DFT results

| compound | space group | theory | mean interband ε2 from 800 to 2500 nm |
|---|---|---|---|
| Ag$_3$Ba$_2$Sb$_4$Sn | P-4m2 | r2SCAN+rVV10 | 10 |